Computed values

With PBEsol, we obtain for the (101) surface of ThCl4 in I41/a (11.5 Å film) an E_vac − E_VBM of 8.18 eV.
Calculations on the (100) surface of Ga2AlNP2 in I-4m2 (5.5 Å thick film) with SOGGA yield an E_vac − E_VBM of 5.01 eV.